## niobium (110) [Im-3m]/zinc gallium selenide (100) [I-4]
r2SCAN+rVV10 with HSE06 band edges results
remark: this method failed a lab check: a barrier's change between two metals on one substrate
electron barrier: 1.19 eV
hole barrier: 1.23 eV

## Fm-3m TaC(100) on F-43m AgI(100), fit 2
r2SCAN+rVV10 with HSE06 band edges results
remark: this method failed a lab check: a barrier's change between two metals on one substrate
electron barrier: 0.742 eV
hole barrier: 1.53 eV